| crystal | functional | remark | refractive index n at λ = 1550 nm |
|---|---|---|---|
| a-As5Sb41Se54 (at.%) | r2SCAN with HSE06's shift | a learned potential made the glass | 3.522 |
| a-Sb40Se46S14 (at.%) | r2SCAN with HSE06's shift | a learned potential made the glass | 3.135 |
| amorphous Ge37S63 | r2SCAN with HSE06's shift | a learned potential made the glass | 2.244 |
| a-Si50Te50 | r2SCAN with HSE06's shift | a learned potential made the glass | 3.179 |
| amorphous Sb25Ge13Te42Se20 | r2SCAN with HSE06's shift | a learned potential made the glass | 4.019 |
| a-Ge17Sb20Te36S27 (at.%) | r2SCAN with HSE06's shift | a learned potential made the glass | 3.483 |
| a-As23Te20Se57 (at.%) | r2SCAN with HSE06's shift | a learned potential made the glass | 3.186 |
| a-As8Sb60S32 (at.%) | r2SCAN with HSE06's shift | a learned potential made the glass | 4.596 |